* surface dissociation step CH3CH(CH2)CH3* + * → CH3CH(CH)CH3* + H* on Al/Co-terminated CoAl(110): RPBE//rev-vdW-DF2 (remark: not checked against measurements) ΔrE for separately adsorbed species -0.39 eV